orthorhombic TiW2O6 (space group Pbcn) was studied in HSE06, where its theoretical band gap equals 0.2 eV.